HgGa2CrCl8 [P-1, No. 2]
functional: r²SCAN+U
crystal density: 3.29 g/cm3
decomposition energy ΔE_d (compound minus competing phases): 53 meV atom⁻¹

Li4ZnIrO6 [C2]
functional: r²SCAN
calculated E_g (direct): 0.70 eV

SrCu3Sn4O12 [Im-3]
functional: r²SCAN
crystal density: 6.89 g/cm3
decomposition energy ΔE_d (compound minus competing phases): 21 meV atom⁻¹
cohesive energy (E_coh): 4.70 eV atom⁻¹

ZnAl2S4 [Pc]
functional: r²SCANh
calculated E_gap: 4.53 eV
experiment: ZnAl2S4 (layered hexagonal): band gap = 4.36 eV

SrNiF6 [R-3m]
functional: HSE
bulk modulus calculated with the HSE06 hybrid functional: 56 GPa
modulus of rigidity from HSE06: 22 GPa
Young's modulus E from the HSE06 hybrid functional: 58 GPa

ThI3Cl [P41]
functional: r²SCAN+rVV10
net magnetization: 0.00 μ_B/atom

Rb3Sc2CrO6 [C2/m, No. 12]
functional: GGA-PBEsol
remark: the magnetic order is undecided
max. atomic moment: 2.40 μ_B
volume magnetization μ_0M: 0.21 T
E(lowest non-FM order) − E(FM): 0.0 meV per magnetic atom

RbMgMnSb2 [I-4m2]
functional: r²SCAN
net magnetization: 0.80 μ_B/atom

(C3N3Cl3)(Cl2)3 [R3]
functional: r²SCAN+D4
crystal density: 1.72 g/cm3
decomposition energy ΔE_d (compound minus competing phases): 156 meV atom⁻¹

K2PdP2 [Cmcm, No. 63]
functional: HSE
calculated E_gap: 1.78 eV

Ni(NH3)2I2 [Imm2]
functional: r²SCAN+rVV10
ΔE_f: -0.38 eV atom⁻¹
experiment: Ni(NH3)2I2 (phase not stated): formation enthalpy = -350 kJ/mol (single crystal)

Cs3FeSe3 [C2/m, No. 12]
functional: r²SCAN+rVV10
crystal density: 4.44 g/cm3
decomposition energy ΔE_d (compound minus competing phases): 7 meV atom⁻¹
cohesive energy (E_coh): 3.36 eV atom⁻¹